According to a collision-limit estimate on PBE0-D3(BJ), the gas-phase reaction VI2 → VI + I (remark: not checked against measurements) has a log10 of an upper bound on the high-pressure rate constant in s⁻¹ at 200 °C of -18.0, a log10 of an upper bound on the high-pressure rate constant in s⁻¹ at 300 °C of -11.9 and a log10 of an upper bound on the high-pressure rate constant in s⁻¹ at 400 °C of -7.7. According to a collision-limit estimate on ωB97M(2)//PBE0-D3(BJ), the gas-phase reaction WOCl4 → WCl4 + O (remark: not checked against measurements) has a log10 of an upper bound on the high-pressure rate constant in s⁻¹ at 200 °C of -49.1, a log10 of an upper bound on the high-pressure rate constant in s⁻¹ at 300 °C of -37.5 and a log10 of an upper bound on the high-pressure rate constant in s⁻¹ at 400 °C of -29.4. According to a collision-limit estimate on ωB97M-V//PBE0-D3(BJ), the gas-phase reaction GaH2(SMe) → GaH2 + SMe (remark: not checked against measurements) has a log10 of an upper bound on the high-pressure rate constant in s⁻¹ at 200 °C of -20.0, a log10 of an upper bound on the high-pressure rate constant in s⁻¹ at 300 °C of -13.5 and a log10 of an upper bound on the high-pressure rate constant in s⁻¹ at 400 °C of -8.8. According to a collision-limit estimate on r²SCAN-D4//PBE0-D3(BJ), the gas-phase reaction SbMe2(tBu) → SbMe2 + tBu (remark: not checked against measurements) has a log10 of an upper bound on the high-pressure rate constant in s⁻¹ at 200 °C of -0.3, a log10 of an upper bound on the high-pressure rate constant in s⁻¹ at 300 °C of 3.2 and a log10 of an upper bound on the high-pressure rate constant in s⁻¹ at 400 °C of 5.7.